Simulation summary

| formula | symmetry | method | result |
|---|---|---|---|
| orthorhombic YbAu | Pnma | DFT (r2SCAN) | density 12.82 g/cm^3; E<sub>compound</sub> − E<sub>competing</sub> phases -45 meV per atom; E<sub>coh</sub> per atom 3.67 eV per atom; DOS(E<sub>F</sub>) 0.79 per eV per atom |
| monoclinic PrCuSe<sub>2</sub> | P2<sub>1</sub>/c | r2SCANh | density 6.57 g/cm^3; E<sub>compound</sub> − E<sub>competing</sub> phases -25 meV per atom |